Calculated properties

1. hexagonal PtSTe [P-6m2]: DFT-r2SCAN (remark: doubtful: it includes the strain energy of another functional's geometry) enthalpy of formation 0.07 eV atom⁻¹
2. tetragonal ordered Cd0.5Zn0.5Te [P-4m2]: DFT-PBE enthalpy of formation -0.58 eV atom⁻¹
3. LiHTaNbO6 [R3]: DFT-PBE enthalpy of formation -2.25 eV atom⁻¹
4. HgMgC2O6 [R-3]: MACE-MPA-0 (machine-learned potential) enthalpy of formation -1.66 eV atom⁻¹